Compound; Space group; System; Method; Calculated minimum direct band gap [eV]
orthorhombic Cu2GaAlO4; Pnnm; (001) biaxial strain, ε_∥ = -4.5%, ε_⊥ = 0; HSEsol; 3.703